Calculated properties

Task: estimate the DFT (r2SCAN) result for an O atom (neighbours Zn at 2.16 Å (which has 5 O), In at 2.27 Å (6 O), In at 2.28 Å (5 O), In at 2.28 Å (5 O), In at 2.34 Å (5 O); 2.38 Å from the defect) at an O vacancy holding one H (charge +1; as H on metal; the missing O was bonded to 3 In; nearest metals In at 2.0 Å, In at 2.3 Å, In at 2.4 Å, In at 3.1 Å and In at 3.2 Å) in amorphous InZnO_x (In/Zn = 2/1) (remark: not checked against measurements; a learned potential made the glass; the structure isn't a minimum in HSE06; without the cell's charged background, about 0.2 eV higher per unit of positive charge; with the core hole its sign may differ).
Answer: initial-state O 1s core-level shift (CLS) from the mean O binding energy in the defect-free film 0.46 eV and initial-state O 1s core-level binding energy shift relative to the same atom in the defect-free structure 0.39 eV

Task: estimate the DFT (r2SCAN) result for an O atom (bonded to 1 In and 2 Ga; 2.86 Å from the defect) at an O vacancy with one H 3.2 Å away (charge -1; as H on metal; the missing O was bonded to 3 In and 1 Ga; the metals nearest to the vacant site are Zn at 1.4 Å, In at 1.8 Å, In at 2.3 Å, Ga at 3.0 Å and Ga at 3.5 Å) in low-density a-InGaZnO<sub>4</sub> (ρ = 5.53 g/cm³) (remark: not checked against measurements; a learned potential made the glass; metals trap two of the electrons, and in HSE06 such forms are almost never as stable as charge +1; includes a lasting rearrangement of the glass; without the cell's charged background, about 0.2 eV higher per unit of positive charge; with the core hole its sign may differ).
Answer: initial-state O 1s core-level shift (CLS) from the mean O binding energy in the defect-free film 0.87 eV and initial-state O 1s core-level binding energy shift relative to the same atom in the defect-free structure 0.28 eV

Task: estimate the DFT (r2SCAN) result for an O atom (bonded to 1 In, 1 Ga and 1 Zn; 2.70 Å from the defect) at an O vacancy (charge +2; the missing O was bonded to 1 In and 2 Ga; nearest metals In at 2.4 Å, Ga at 2.4 Å, Zn at 2.7 Å, Zn at 2.8 Å and Zn at 3.0 Å) in amorphous In-Ga-Zn-O (In:Ga:Zn = 1:2:1) (remark: not checked against measurements; a learned potential made the glass; without the cell's charged background, about 0.2 eV higher per unit of positive charge; with the core hole its sign may differ).
Answer: initial-state O 1s core-level shift (CLS) from the mean O binding energy in the defect-free film -0.06 eV and initial-state O 1s core-level binding energy shift relative to the same atom in the defect-free structure -0.04 eV

Q: What does DFT (r2SCAN) give for an O atom (bonded to 2 Ga and 1 Zn; 3.20 Å from the defect) at an O vacancy holding one H (charge +1; as H on metal; the missing O was bonded to 2 Ga and 1 Zn; nearest metals Zn at 1.9 Å, Ga at 2.0 Å, Ga at 2.5 Å, Ga at 3.1 Å and Ga at 3.2 Å) in amorphous Ga-Zn oxide (Ga:Zn = 2:1) (remark: not checked against measurements; a learned potential made the glass; without the cell's charged background, about 0.2 eV higher per unit of positive charge; with the core hole its sign may differ)?
A: The initial-state O 1s core-level shift (CLS) from the mean O binding energy in the defect-free film is 0.30 eV and the initial-state O 1s core-level binding energy shift relative to the same atom in the defect-free structure is 0.05 eV.

Q: What does DFT (r2SCAN) give for an O atom (bonded to 1 In and 3 Zn; 3.31 Å from the defect) at an O vacancy (charge +2; the missing O was bonded to 1 In and 3 Zn; nearest metals Zn at 1.8 Å, Zn at 2.0 Å, Zn at 2.2 Å, In at 2.4 Å and Ga at 3.5 Å) in amorphous In-Ga-Zn oxide (In:Ga:Zn = 1:1:4) (remark: not checked against measurements; a learned potential made the glass; without the cell's charged background, about 0.2 eV higher per unit of positive charge; with the core hole its sign may differ)?
A: The initial-state O 1s core-level shift (CLS) from the mean O binding energy in the defect-free film is 0.23 eV and the initial-state O 1s core-level binding energy shift relative to the same atom in the defect-free structure is 0.07 eV.

Q: What does DFT (r2SCAN) give for an O atom (bonded to 3 Ga; 3.48 Å from the defect) at an O vacancy (charge +2; the missing O was bonded to 3 Ga; nearest metals Ga at 2.0 Å, Ga at 2.1 Å, Ga at 2.7 Å, Ga at 2.9 Å and Ga at 3.3 Å) in amorphous GaZnO_x (Ga/Zn = 5/1) (remark: not checked against measurements; a learned potential made the glass; includes a lasting rearrangement of the glass; without the cell's charged background, about 0.2 eV higher per unit of positive charge; with the core hole its sign may differ)?
A: The initial-state O 1s core-level shift (CLS) from the mean O binding energy in the defect-free film is 0.19 eV and the initial-state O 1s core-level binding energy shift relative to the same atom in the defect-free structure is -0.02 eV.

Task: estimate the DFT (r2SCAN) result for an O atom (of a hydroxyl; neighbours Zn at 2.14 Å (which has 4 O), In at 2.22 Å (6 O), Zn at 2.23 Å (5 O); H at 0.965 Å; 0.97 Å from the defect) at interstitial H (charge -1; as a hydroxyl; nearest metals Ga at 2.6 Å, In at 2.7 Å, In at 2.7 Å, Zn at 2.8 Å and Zn at 2.8 Å) in amorphous In-Ga-Zn-O (In:Ga:Zn = 3:1:2) (remark: not checked against measurements; a learned potential made the glass; metals trap two of the electrons, and in HSE06 such forms are almost never as stable as charge +1; includes a lasting rearrangement of the glass; without the cell's charged background, about 0.2 eV higher per unit of positive charge; with the core hole its sign may differ).
Answer: initial-state O 1s core-level shift (CLS) from the mean O binding energy in the defect-free film 0.68 eV and initial-state O 1s core-level binding energy shift relative to the same atom in the defect-free structure 0.48 eV

Q: What does DFT (r2SCAN) give for an O atom (bonded to 1 In, 1 Ga and 1 Zn; 2.60 Å from the defect) at interstitial H (charge +1; as a hydroxyl; nearest metals Ga at 2.6 Å, Ga at 2.6 Å, In at 2.7 Å, Zn at 2.8 Å and Ga at 2.8 Å) in amorphous In-Ga-Zn-O (In:Ga:Zn = 2:3:1) (remark: not checked against measurements; a learned potential made the glass; includes a lasting rearrangement of the glass; without the cell's charged background, about 0.2 eV higher per unit of positive charge; with the core hole its sign may differ)?
A: The initial-state O 1s core-level shift (CLS) from the mean O binding energy in the defect-free film is -0.07 eV and the initial-state O 1s core-level binding energy shift relative to the same atom in the defect-free structure is -0.03 eV.

Q: What does DFT (r2SCAN) give for an O atom (bonded to 1 In and 2 Ga; 2.63 Å from the defect) at interstitial H (charge -1; as H on metal; nearest metals Ga at 1.7 Å, Zn at 1.8 Å, Ga at 2.8 Å, Ga at 3.0 Å and Ga at 3.1 Å) in amorphous In-Ga-Zn oxide (In:Ga:Zn = 1:4:1) (remark: not checked against measurements; a learned potential made the glass; usually not the lowest form at this charge; without the cell's charged background, about 0.2 eV higher per unit of positive charge; with the core hole its sign may differ)?
A: The initial-state O 1s core-level shift (CLS) from the mean O binding energy in the defect-free film is -0.79 eV and the initial-state O 1s core-level binding energy shift relative to the same atom in the defect-free structure is -0.44 eV.

Q: What does DFT (r2SCAN) give for an O atom (bonded to 3 In; 2.93 Å from the defect) at an O vacancy holding one H (charge +1; as H on metal; the missing O was bonded to 3 In; nearest metals In at 2.1 Å, In at 2.2 Å, In at 2.3 Å, In at 3.1 Å and In at 3.2 Å) in amorphous In<sub>2</sub>O<sub>3</sub> (a-In<sub>2</sub>O<sub>3</sub>) (remark: not checked against measurements; a learned potential made the glass; without the cell's charged background, about 0.2 eV higher per unit of positive charge; with the core hole its sign may differ)?
A: The initial-state O 1s core-level shift (CLS) from the mean O binding energy in the defect-free film is -0.29 eV and the initial-state O 1s core-level binding energy shift relative to the same atom in the defect-free structure is 0.12 eV.

Q: What does DFT (r2SCAN) give for an O atom (bonded to 1 In and 2 Ga; 3.32 Å from the defect) at interstitial H (charge -1; as a hydroxyl; nearest metals In at 2.4 Å, Ga at 2.4 Å, Ga at 2.5 Å, Ga at 2.8 Å and Ga at 3.1 Å) in amorphous InGaO_x (In/Ga = 1/1) (remark: not checked against measurements; a learned potential made the glass; it may ionize in a larger cell; metals trap two of the electrons, and in HSE06 such forms are almost never as stable as charge +1; without the cell's charged background, about 0.2 eV higher per unit of positive charge; with the core hole its sign may differ)?
A: The initial-state O 1s core-level shift (CLS) from the mean O binding energy in the defect-free film is -0.11 eV and the initial-state O 1s core-level binding energy shift relative to the same atom in the defect-free structure is -0.58 eV.

Task: estimate the DFT (r2SCAN) result for an O atom (bonded to 3 In and 1 Ga; 3.38 Å from the defect) at an O vacancy holding one H (charge +1; as H on metal; the missing O was bonded to 1 Ga and 3 Zn; nearest metals Zn at 1.8 Å, Zn at 2.0 Å, Zn at 2.3 Å, Ga at 2.9 Å and Zn at 3.4 Å) in amorphous In-Ga-Zn-O (In:Ga:Zn = 2:1:3) (remark: not checked against measurements; a learned potential made the glass; without the cell's charged background, about 0.2 eV higher per unit of positive charge; with the core hole its sign may differ).
Answer: initial-state O 1s core-level shift (CLS) from the mean O binding energy in the defect-free film 0.11 eV and initial-state O 1s core-level binding energy shift relative to the same atom in the defect-free structure -0.04 eV

Q: What does DFT (r2SCAN) give for an O atom (bonded to 2 Ga and 1 Zn; to 2 Ga and 2 Zn without the defect; 1.92 Å from the defect) at an O vacancy (charge +2; the missing O was bonded to 1 Ga and 3 Zn; nearest metals Ga at 2.0 Å, Zn at 2.1 Å, Zn at 2.7 Å, Zn at 2.8 Å and Ga at 3.4 Å) in amorphous In-Ga-Zn-O (In:Ga:Zn = 1:3:6) (remark: not checked against measurements; a learned potential made the glass; without the cell's charged background, about 0.2 eV higher per unit of positive charge; with the core hole its sign may differ)?
A: The initial-state O 1s core-level shift (CLS) from the mean O binding energy in the defect-free film is 0.35 eV and the initial-state O 1s core-level binding energy shift relative to the same atom in the defect-free structure is 0.40 eV.

Task: estimate the DFT (r2SCAN) result for an O atom (bonded to 3 In and 1 Zn; 2.82 Å from the defect) at an O vacancy (charge 0; the missing O was bonded to 3 In and 1 Ga; nearest metals Ga at 1.5 Å, In at 2.2 Å, In at 2.2 Å, In at 2.8 Å and In at 3.6 Å) in amorphous In-Ga-Zn-O (In:Ga:Zn = 10:1:1) (remark: not checked against measurements; a learned potential made the glass; the structure isn't a minimum in HSE06; includes a lasting rearrangement of the glass; with the core hole its sign may differ).
Answer: initial-state O 1s core-level shift (CLS) from the mean O binding energy in the defect-free film 0.50 eV and initial-state O 1s core-level binding energy shift relative to the same atom in the defect-free structure -0.28 eV

Task: estimate the DFT (r2SCAN) result for an O atom (bonded to 1 In and 3 Zn; 2.81 Å from the defect) at interstitial H (charge +1; as a hydroxyl; nearest metals Zn at 2.4 Å, Zn at 2.5 Å, Zn at 2.6 Å, In at 2.7 Å and Zn at 3.0 Å) in amorphous InZnO_x (In/Zn = 1/2) (remark: not checked against measurements; a learned potential made the glass; without the cell's charged background, about 0.2 eV higher per unit of positive charge; with the core hole its sign may differ).
Answer: initial-state O 1s core-level shift (CLS) from the mean O binding energy in the defect-free film -0.17 eV and initial-state O 1s core-level binding energy shift relative to the same atom in the defect-free structure -0.10 eV

Q: What does DFT (r2SCAN) give for an O atom (bonded to 4 Zn; 3.11 Å from the defect) at an O vacancy with one H 2.8 Å away (charge -1; as H on metal; the missing O was bonded to 2 Ga and 1 Zn; the metals nearest to the vacant site are Ga at 1.5 Å, Zn at 1.9 Å, Ga at 2.1 Å, Zn at 3.3 Å and Ga at 3.4 Å) in amorphous GaZnO_x (Ga/Zn = 1/1) (remark: not checked against measurements; a learned potential made the glass; metals trap two of the electrons; without the cell's charged background, about 0.2 eV higher per unit of positive charge; with the core hole its sign may differ)?
A: The initial-state O 1s core-level shift (CLS) from the mean O binding energy in the defect-free film is -0.08 eV and the initial-state O 1s core-level binding energy shift relative to the same atom in the defect-free structure is -0.21 eV.